1. ThPb, (11-20) surface slab, about 9 Å thick, with Sn for the outermost Pb: DFT (PBEsol) average distance from each atom to its closest neighbor 3.276 Å, vertical height h between the lowest and highest atoms 6.582 Å, distance from a substituent to the closest unsubstituted atom of the slab 3.291 Å